DFT results

r2SCAN predicts that neutral interstitial cadmium in CdCl6Sn (space group No. 148) (32-atom supercell) has a maximum atomic displacement in the host lattice of 0.622 Å.
HSE06 predicts that a neutral Se interstitial in Cd2Zn4S5Se (space group Cm) (36-atom cell) has a maximum atomic displacement in the host lattice of 1.155 Å.
r2SCAN gives a neutral hydrogen interstitial defect in N5Nb4V (space group No. 187) (40-atom supercell) a maximum atomic displacement in the host lattice of 0.044 Å.
r2SCAN gives a neutral nitrogen interstitial defect in GaPtSr (space group No. 187) (24-atom supercell) a maximum atomic displacement in the host lattice of 0.324 Å.
r2SCAN gives a neutral oxygen interstitial defect in AlGa2In3Sb6 (space group No. 3) (24-atom supercell) a maximum atomic displacement in the host lattice of 0.593 Å.
r2SCAN gives neutral interstitial bismuth in Ba3Bi2Na3Sb (space group No. 157) (27-atom supercell) a maximum atomic displacement in the host lattice of 1.339 Å.
r2SCAN gives neutral interstitial titanium in Lu2O5Ti (space group No. 11) (32-atom supercell) a maximum atomic displacement in the host lattice of 0.362 Å.
r2SCAN predicts that a neutral carbon interstitial defect in Ca3Ge3Pd (space group No. 63) (28-atom supercell) has a maximum atomic displacement in the host lattice of 0.391 Å.